Simulation summary

surface step MoI₄* + SiCl₃* → MoI₃* + SiCl₃I* on the silicon-terminated (110) face of Mo₅Si₃ by harmonic transition-state theory on rev-vdW-DF2 (remark: this method missed its lab check on barriers; only an estimate, as no saddle converged) → log₁₀(k1/s⁻¹), forward step, per site with θ = 1 for each adsorbed reactant, T = 200 °C -13.4, log₁₀(k1/s⁻¹), forward step, per site with θ = 1 for each adsorbed reactant, T = 300 °C -8.5, log₁₀(k1/s⁻¹), forward step, per site with θ = 1 for each adsorbed reactant, T = 400 °C -5.1, log10 of the reverse reaction rate per site in s⁻¹ at unit coverages and 300 °C -12.7